Simulation summary

DFT-r2SCAN run on alpha-quartz silica (P3221), Mg(Si)-P(Si) pair, total magnetic moment 1 μB for q = 0 and 0 μB for q = -1 (remark: such energies were too low in their lab check) finished: vertical luminescence energy for conduction-band electron capture, initial defect charge 0 = 4.18 eV, Franck-Condon photoionization energy for electron release from charge -1 = 5.70 eV, vertical photoluminescence energy for hole capture at charge -1 = 0.91 eV, vertical photoionisation energy for hole release from charge state 0 = 2.43 eV
DFT-r2SCAN run on m-hafnium oxide, Si(Hf)-Si(Hf) pair, total magnetic moment 1 μB for q = +1 and 0 μB for q = 0 (remark: such energies were too low in their lab check) finished: vertical luminescence energy for conduction-band electron capture, initial defect charge +1 = 2.82 eV